Simulation summary

With r2SCAN, we obtain for ZnSnBi2 [I-42d] (+1.5% uniaxial strain along [001]) a theoretical band gap of 0.00 eV.

With PBEsol, we obtain for EuAgSeF [P4/nmm] (+3% uniaxial strain along [110], other dimensions held) a lowest zone-center optical phonon frequency (negative if imaginary) of 44.23 1/cm.

Calculations on Li2O [Fm-3m] (+4.5% uniaxial strain along [001], other dimensions held) with rigid-ion Morse (force field) yield a strain energy per atom of 8.888 meV atom⁻¹ and a uniaxial stress (tension positive) of 7.502 GPa.

Calculations on InGaAs₂ [Pmn2₁, No. 31] with PET-MAD-S 1.6 (machine-learned potential) yield a V/N of 25.6 A^3/atom.

Calculations on Ti3Sn [Pm-3m] (+0.8% biaxial strain in the (001) plane) with PBEsol yield a V/N of 17.4 A^3/atom.

Calculations on Hf₂ZrAl [P4/mmm, No. 123] with rev-vdW-DF2 yield a V/N of 20.2 A^3/atom.

Calculations on CaLu₂Ru [P4/mmm, No. 123] with PBEsol (remark: without LO-TO splitting) yield an ω_max(Γ) of 165 1/cm.

Calculations on Rb₆Cl₂I₃Br [C2, No. 5] with MACE-MPA-0 (machine-learned potential) yield a modulus of rigidity (Hill average) of 5.93 GPa, a Young's modulus (Voigt–Reuss–Hill average) of 15.24 GPa, a maximum zone-centre phonon frequency ω_max of the modelled cell of 108.2 1/cm, an alloy formation enthalpy from the Immm parent compounds Rb₃ClBr₂ and Rb₃ClI₂ of 2.241 meV atom⁻¹, a Poisson's ratio (Hill) of 0.284 and a longitudinal wave velocity of the polycrystalline aggregate of 2.474 km/s.